Simulation summary

KNa4CuP2 (space group R-3m)
functional: r2SCAN
volume: 23.1 Å³/atom

Co2TaTe2 (space group Pnma)
functional: r2SCAN+rVV10
volume: 19.6 Å³/atom

Hf4Ti3In2PbB6N2 (space group P3m1)
functional: r2SCAN
volume: 13.2 Å³/atom

Bi31MoAs16S32 (space group Pm)
functional: r2SCAN+rVV10
volume: 25.6 Å³/atom

HfZr3TiTcSe12 (space group P1)
functional: r2SCAN+rVV10
volume: 24.4 Å³/atom

KAlSb4 (space group Pnma)
functional: HSE06
volume: 33.6 Å³/atom

Ti7Al13 (space group Pmmm)
functional: r2SCAN
volume: 15.8 Å³/atom

Na2Y2BiTe2 (space group P-3m1)
functional: r2SCAN+rVV10
volume: 30.2 Å³/atom